With r2SCAN with half a core hole, we obtain for an O atom (of a hydroxyl; neighbours In at 2.19 Å (which has 6 O), In at 2.20 Å (6 O); H at 0.965 Å; 0.97 Å from the defect) at interstitial H (charge +1; as a hydroxyl; nearest metals In at 2.7 Å, In at 2.7 Å, Ga at 2.9 Å, In at 3.6 Å and Ga at 4.0 Å) in reduced-density amorphous InGaZnO4 (ρ = 5.53 g cm⁻³) (1 eV smearing, energy calibration from the experimental ZnO peak position) (remark: such values missed their lab check; a learned potential made the glass) an onset energy of the oxygen K-edge NEXAFS spectrum at the 0.25 Mb level of 532.71 eV, an O K-edge XAS intensity-weighted average energy (IWAE, 528–548 eV) of 539.79 eV, a 1st peak energy in O K-XANES (of 3 peaks) of 535.6 eV, an energy of the 2nd of 3 maxima in the oxygen K-edge X-ray absorption spectrum of 540.1 eV and an O K-edge absorption peak energy (3rd of 3 peaks) of 544.6 eV.